F on O's site next to a vacancy of Mg in MgO in Fm-3m (charge +1, spin 1, about Cs symmetry, nucleus: Mg with 6 O at 2.00 to 2.24 Å, 4.8 Å from the atom with the most spin) was studied in HSE06 (remark: HSE06, which gave the structure, may spread the hole too far), where its CQ(²⁵Mg) equals 5.01 MHz, its nuclear quadrupole coupling asymmetry η equals 0.17, its integrated spin magnetization in the atom's Voronoi volume equals 0.006 electrons, its PAW-sphere s spin population of the atom equals -0.002 electrons, its site-projected net spin of p character (PAW sphere) equals 0.001 electrons and its d-projected spin magnetization within the atom's PAW sphere equals 0.002 electrons.